DFT results

Formula	Symmetry	System	Theory	Average DOS within approximately ±0.4 eV of the Fermi level [states/eV per atom]
TaPtSi	Pnma	+0.75% biaxial strain in the (001) plane	TASK	0.445
Co2BC3	Fmmm	-	SCAN+rVV10	0.262